{"compound": "monoclinic LuZnGaO4(100)", "space_group": "C2/m", "method": "the study of adsorption in HSE06 (starting from r2SCAN's structures)", "adsorption energy of F by HSE06 [eV]": 2.313}
{"compound": "orthorhombic Sr3Hf2O7(100)", "space_group": "Ccce", "method": "the study of adsorption in HSE06 (starting from r2SCAN's structures)", "adsorption energy of F by HSE06 [eV]": 0.302}
{"compound": "orthorhombic strontium scandate (SrSc2O4)", "space_group": "Cmcm", "system": "(001) facet", "method": "the study of adsorption in HSE06 (starting from r2SCAN's structures)", "adsorption energy of F by HSE06 [eV]": -0.003}
{"compound": "CaFe2O4-type BaLa2O4(001)", "method": "the study of adsorption in HSE06 (starting from r2SCAN's structures)", "adsorption energy of F by HSE06 [eV]": 0.55}
{"compound": "hexagonal barium aluminate (BaAl2O4)", "space_group": "P6322", "system": "(0001) facet", "method": "the study of adsorption in HSE06 (starting from r2SCAN's structures)", "adsorption energy of F by HSE06 [eV]": -0.91}
{"compound": "cubic BaZrO3", "space_group": "Pm-3m", "system": "(100) surface", "method": "the study of adsorption in HSE06 (starting from r2SCAN's structures)", "adsorption energy of F by HSE06 [eV]": -0.11}
{"compound": "monoclinic Ba2MgO3(10-1)", "space_group": "C2/c", "method": "the study of adsorption in HSE06 (starting from r2SCAN's structures)", "adsorption energy of F by HSE06 [eV]": 0.084}
{"compound": "Ruddlesden-Popper strontium orthotitanate(001)", "space_group": "I4/mmm", "method": "the study of adsorption in HSE06 (starting from r2SCAN's structures)", "adsorption energy of F by HSE06 [eV]": 0.85}
{"compound": "orthorhombic lanthanum scandate(100)", "space_group": "Pnma", "method": "the study of adsorption in HSE06 (starting from r2SCAN's structures)", "adsorption energy of F by HSE06 [eV]": 0.42}
{"compound": "orthorhombic Ca2ZrO4(010)", "space_group": "Pbam", "method": "the study of adsorption in HSE06 (starting from r2SCAN's structures)", "adsorption energy of F by HSE06 [eV]": 0.828}
{"compound": "orthorhombic BaCdO2(011)", "space_group": "Pnma", "method": "the study of adsorption in HSE06 (starting from r2SCAN's structures)", "adsorption energy of F by HSE06 [eV]": 0.50}
{"compound": "α-Ga2O3", "space_group": "R-3c", "system": "(0001) surface, slab: large", "method": "the study of adsorption in HSE06 (starting from r2SCAN's structures)", "adsorption energy of F by HSE06 [eV]": 1.64}